DFT results

RPBE + harmonic transition-state theory on rescaled r2SCAN geometries and vibrations predicts that nitrogen hopping between interstitial positions in Ni<sub>3</sub>Al (Pm-3m) (p(N<sub>2</sub>) = 1 bar, dilute-solution approximation, compound formation neglected) (remark: not checked against measurements; run without spin, though r2SCAN would give the crystal moments) has a log10 of the permeability in atoms/(m s) (100 °C) of -11.9, a log10 of the permeability in atoms/(m s) (400 °C) of 1.6 and a log10 of the permeability in atoms/(m s) (800 °C) of 8.0. r2SCAN + harmonic transition-state theory gives carbon hopping between interstitial positions in Ru<sub>2</sub>Al<sub>3</sub> (I4/mmm) (fastest direction: [001], at 1 bar CH<sub>4</sub> and 1 bar H<sub>2</sub>, dilute limit, compound formation neglected) (remark: not checked against measurements) a log10 of the permeability in atoms/(m s) (100 °C) of -34.6, a log10 of the permeability in atoms/(m s) (400 °C) of -6.7 and a log10 of the permeability in atoms/(m s) (800 °C) of 6.6. r2SCAN + harmonic transition-state theory predicts that phosphorus hopping between interstitial positions in NbAl<sub>3</sub> (I4/mmm) (fastest diffusion direction, in the (001) plane, p(PH<sub>3</sub>) = p(H<sub>2</sub>) = 1 bar, assuming a dilute solution and no compound formation) (remark: not checked against measurements) has a log10 of the permeability in atoms/(m s) (100 °C) of -41.7, a log10 of the permeability in atoms/(m s) (400 °C) of -12.7 and a log10 of the permeability in atoms/(m s) (800 °C) of 0.9. r2SCAN + harmonic transition-state theory predicts that phosphorus hopping between interstitial positions in TiAl<sub>3</sub> (I4/mmm) (P kicks out Al and occupies its site en route, parallel to [001], the direction of fastest transport, in 1 bar P2, dilute-solution approximation, ignoring compound precipitation) (remark: not checked against measurements) has a log10 of the permeability in atoms/(m s) (100 °C) of -8.2, a log10 of the permeability in atoms/(m s) (400 °C) of 3.7 and a log10 of the permeability in atoms/(m s) (800 °C) of 9.2. r2SCAN+rVV10 + harmonic transition-state theory on rescaled r2SCAN geometries and vibrations predicts that Ar migration by the interstitial mechanism in Mo3Al (Pm-3n) (under 1 bar of Ar, as if the solution stayed dilute and no compound formed) (remark: not checked against measurements) has a log10 of the permeability in atoms/(m s) (100 °C) of -160.6, a log10 of the permeability in atoms/(m s) (400 °C) of -82.4 and a log10 of the permeability in atoms/(m s) (800 °C) of -46.1. RPBE + harmonic transition-state theory on rescaled r2SCAN geometries and vibrations gives Cl migration by the interstitial mechanism in ZrSi2 (Cmcm) (at rest Cl takes a site of Si and pushes that atom out, in the fastest direction, along [100], under 1 bar each of HCl and H2, as if the solution stayed dilute and no compound formed) (remark: not checked against measurements; one saddle of the network is mostly a move of host atoms, with an assumed prefactor; reaching this path from the most stable site may cost more) a log10 of the permeability in atoms/(m s) (100 °C) of -65.7, a log10 of the permeability in atoms/(m s) (400 °C) of -28.8 and a log10 of the permeability in atoms/(m s) (800 °C) of -11.6. RPBE + harmonic transition-state theory on rescaled r2SCAN geometries and vibrations gives fluorine hopping between interstitial positions in Os (P6<sub>3</sub>/mmc) (fastest diffusion direction [001], 1 bar F<sub>2</sub>, dilute limit assumed, compound formation neglected) (remark: not checked against measurements; reaching this path from the most stable site may cost more) a log10 of the permeability in atoms/(m s) (100 °C) of -68.2, a log10 of the permeability in atoms/(m s) (400 °C) of -29.7 and a log10 of the permeability in atoms/(m s) (800 °C) of -11.8. r2SCAN+rVV10 + harmonic transition-state theory on rescaled r2SCAN geometries and vibrations gives S migration by the interstitial mechanism in Ta (P42/mnm) (in the fastest direction, along [001], under 1 bar of S2, as if the solution stayed dilute and no compound formed) (remark: not checked against measurements; beyond the dilute limit, so only a formal value) a log10 of the permeability in atoms/(m s) (100 °C) of 20.9, a log10 of the permeability in atoms/(m s) (400 °C) of 19.0 and a log10 of the permeability in atoms/(m s) (800 °C) of 18.2. r2SCAN + harmonic transition-state theory gives Cl migration by the interstitial mechanism in NbB2 (P6/mmm) (in the fastest direction, along [001], under 1 bar each of HCl and H2, as if the solution stayed dilute and no compound formed) (remark: not checked against measurements; the real crystal is probably full of vacancies, unlike this ideal one; the small cell strains the interstitial, raising its energy; the small cell strains the saddle, raising its energy) a log10 of the permeability in atoms/(m s) (100 °C) of -158.9, a log10 of the permeability in atoms/(m s) (400 °C) of -80.5 and a log10 of the permeability in atoms/(m s) (800 °C) of -44.1. r2SCAN+rVV10 + harmonic transition-state theory on rescaled r2SCAN geometries and vibrations predicts that bromine hopping between interstitial positions in Mo<sub>3</sub>Si (Pm-3n) (HBr and H<sub>2</sub> partial pressures of 1 bar each, dilute-solution approximation, compound formation neglected) (remark: not checked against measurements; the small cell strains the interstitial, raising its energy; the small cell strains the saddle, raising its energy) has a log10 of the permeability in atoms/(m s) (100 °C) of -127.5, a log10 of the permeability in atoms/(m s) (400 °C) of -63.3 and a log10 of the permeability in atoms/(m s) (800 °C) of -33.5. PBEsol + harmonic transition-state theory on rescaled r2SCAN geometries and vibrations predicts that oxygen hopping between interstitial positions in Nb<sub>4</sub>N<sub>3</sub> (I4/mmm) (O replacing N at rest, the N atom expelled, fastest in-plane direction of (001), under 1 bar of O<sub>2</sub> gas, ideal dilute solution, no compound phase) (remark: not checked against measurements; the lowest interstitial has a host atom off its site, which may take a high barrier to reach; in the undisturbed crystal it would dissolve less, bind to vacancies more strongly and perhaps move faster; one saddle of the network is mostly a move of host atoms, with an assumed prefactor; a lower path may have been missed; reaching this path from the most stable site may cost more; beyond the dilute limit, so only a formal value) has a log10 of the permeability in atoms/(m s) (100 °C) of 6.9, a log10 of the permeability in atoms/(m s) (400 °C) of 11.9 and a log10 of the permeability in atoms/(m s) (800 °C) of 14.2. RPBE + harmonic transition-state theory on rescaled r2SCAN geometries and vibrations predicts that chlorine hopping between interstitial positions in WN (Pm-3m) (Cl_N at rest (N ejected), p(HCl) = p(H<sub>2</sub>) = 1 bar, infinite dilution, compound formation suppressed) (remark: not checked against measurements; the lowest interstitial has a host atom off its site, which may take a high barrier to reach; in the undisturbed crystal it would dissolve less, bind to vacancies much more strongly and perhaps move faster; one saddle of the network is mostly a move of host atoms, with an assumed prefactor; a lower path may have been missed) has a log10 of the permeability in atoms/(m s) (100 °C) of -113.5, a log10 of the permeability in atoms/(m s) (400 °C) of -55.6 and a log10 of the permeability in atoms/(m s) (800 °C) of -28.7. r2SCAN + harmonic transition-state theory predicts that Br migration by the interstitial mechanism in TaN (P-62m) (at rest Br takes a site of N and pushes that atom out, in the fastest direction, along [001], under 1 bar each of HBr and H2, as if the solution stayed dilute and no compound formed) (remark: not checked against measurements; the small cell strains the interstitial, raising its energy; the small cell strains the saddle, raising its energy; one saddle of the network is mostly a move of host atoms, with an assumed prefactor; a lower path may have been missed) has a log10 of the permeability in atoms/(m s) (100 °C) of -163.5, a log10 of the permeability in atoms/(m s) (400 °C) of -83.0 and a log10 of the permeability in atoms/(m s) (800 °C) of -45.7. r2SCAN+rVV10 + harmonic transition-state theory on rescaled r2SCAN geometries and vibrations predicts that chlorine hopping between interstitial positions in MoSi<sub>2</sub> (I4/mmm) (Cl takes an Si lattice site and ejects that atom along the path, in the (001) plane along its fastest direction, under 1 bar of Cl<sub>2</sub> gas, ideal dilute solution with no compound formed) (remark: not checked against measurements; one saddle of the network is mostly a move of host atoms, with an assumed prefactor) has a log10 of the permeability in atoms/(m s) (100 °C) of -109.6, a log10 of the permeability in atoms/(m s) (400 °C) of -52.7 and a log10 of the permeability in atoms/(m s) (800 °C) of -26.3. r2SCAN+rVV10 + harmonic transition-state theory on rescaled r2SCAN geometries and vibrations predicts that fluorine hopping between interstitial positions in NiSi<sub>2</sub> (Fm-3m) (HF and H<sub>2</sub> partial pressures of 1 bar each, dilute-solution approximation, compound formation neglected) (remark: not checked against measurements) has a log10 of the permeability in atoms/(m s) (100 °C) of -27.0, a log10 of the permeability in atoms/(m s) (400 °C) of -6.9 and a log10 of the permeability in atoms/(m s) (800 °C) of 2.6. r2SCAN + harmonic transition-state theory gives argon hopping between interstitial positions in RhSi (Pnma) (Ar_Si configuration at rest, fastest-diffusing direction [010], Ar pressure 1 bar, dilute-solution approximation, compound formation suppressed) (remark: not checked against measurements; the small cell strains the interstitial, raising its energy; the small cell strains the saddle, raising its energy; one saddle of the network is mostly a move of host atoms, with an assumed prefactor; a lower path may have been missed) a log10 of the permeability in atoms/(m s) (100 °C) of -129.9, a log10 of the permeability in atoms/(m s) (400 °C) of -65.3 and a log10 of the permeability in atoms/(m s) (800 °C) of -35.4.